DFT results

* AlNTi3 (Cmcm): r2SCAN meta-GGA rigidity modulus 111 GPa, Young modulus 268 GPa